DFT results

At the DFT-PBEsol level, Sr-site K (12-fold site) in Mg₅Sr₂Si₃ [Cmm2] (1 in 6) shows a density of states N(E) averaged over approximately E_F ± 0.4 eV of 0.300 states/eV per atom.

At the DFT-r2SCAN level, Sn-site Pb in SnAg₅ [R32] (12.5% Pb) shows a density of states N(E) averaged over approximately E_F ± 0.4 eV of 0.262 states/eV per atom.

At the DFT-HSE06 level, a neutral La interstitial in Mg4La3 [I4/mmm] (35-atom cell) shows a density of states N(E) averaged over approximately E_F ± 0.4 eV of 0.663 states/eV per atom.

At the DFT-r2SCAN level, Si-site Ti (10-fold site) in Nb₅Si₃ (pentaniobium trisilicide) [Fmmm] (1 in 12) shows a density of states N(E) averaged over approximately E_F ± 0.4 eV of 0.426 states/eV per atom.

At the DFT-r2SCAN level, a substitutional Sb atom in Te (tellurium) [Pm3̄m] (1 in 64) shows a density of states N(E) averaged over approximately E_F ± 0.4 eV of 0.573 states/eV per atom.

According to r²SCAN+SOC, Pb substituting for Ag (next to 5 Ag and 7 Au) in Au7Ag5 [C2/m] (1 in 15) has a density of states N(E) averaged over approximately E_F ± 0.4 eV of 0.270 states/eV per atom.

According to TM, a neutral La-on-Mg antisite defect in YLa₂MgO [P4/mmm] (40-atom cell) has a density of states N(E) averaged over approximately E_F ± 0.4 eV of 0.876 states/eV per atom.

At the SCAN+rVV10 level, Nb₆Si₃S₃TeSe₂ [P31m] shows a density of states N(E) averaged over approximately E_F ± 0.4 eV of 0.388 states/eV per atom.